formula; symmetry; theory; elastic constant C11 [GPa]; elastic constant C12 [GPa]; elastic constant C13 [GPa]; elastic constant C33 [GPa]; elastic constant C44 [GPa]; elastic constant C66 [GPa]
lithium germanide (LiGe); I4₁/a; DFT-r2SCAN; 85.2; 17.0; 33.3; 64.8; 33.7; 26.4